Computed values

According to r2SCAN+rVV10, dicobalt hexacarbonyl tert-butylacetylene adsorbed on pristine Ru(0001) (supercell area of 1.01 nm²) (remark: the adsorbed molecule has a nearly broken bond) has a shortest distance from the molecule's Co to the surface's Ru of 2.58 Å.